1. Bi$_3$AuNi (space group P2$_1$/m): DFT (PBEsol) calculated bandgap 0.00 eV
2. ScYGe$_2$(010) surface (space group Pmc2$_1$), film 5.6 angstroms in thickness: HSE06 hybrid DFT calculated bandgap 0.00 eV
3. Pt$_3$NiSr$_2$Ge$_4$ (space group P$\bar{4}$m2): r2SCAN meta-GGA calculated bandgap 0.00 eV
4. NbTa$_{11}$(010) surface (space group Cmmm), film 7.0 angstroms in thickness: HSE06 hybrid DFT calculated bandgap 0.00 eV
5. Lu2Sn2O7 (space group Fd-3m): HSE03 calculated bandgap 4.12 eV
6. Al$_2$BaS$_4$(100) surface (space group P4/nbm), film 11.5 angstroms in thickness: rev-vdW-DF2 calculated bandgap 3.14 eV [experiment: bulk Al2BaS4 (cubic, Pa-3): band gap 4.1 eV]
7. Zr2ZnN (space group Cmcm), (100) surface, 8.1 Å film: HISS calculated bandgap 0.00 eV
8. AlZr$_6$As$_2$ (space group P$\bar{6}$2m): r2SCAN meta-GGA calculated bandgap 0.00 eV
9. Al$_4$Ir$_5$Hf (space group P4/mmm): HSE06 hybrid DFT calculated bandgap 0.00 eV
10. CrCu$_2$S$_4$ (space group I$\bar{4}$2m), free-standing 2D crystal, 1 layer thick: HSE06 hybrid DFT calculated bandgap 1.25 eV
11. CdMgS$_2$(100) surface (space group P$\bar{4}$m2), film 10.2 angstroms in thickness: r2SCAN meta-GGA calculated bandgap 2.62 eV
12. GaNi$_4$Zr$_2$Sb(10$\bar{1}$0) surface (space group P$\bar{3}$m1), film 7.1 angstroms in thickness: mTASK calculated bandgap 0.00 eV